Simulation summary

Within DFT-PBEsol, RuCuGa2 in P4/mmm (remark: without LO-TO splitting) is found to have a top optical phonon of 249 cm⁻¹.

A neutral actinium vacancy defect in actinium oxychloride in P4/nmm (24-atom simulation cell) was studied in mBJ, where its net spin moment of the cell equals 3 μB and its largest spin moment on one atom equals 0.633 μB.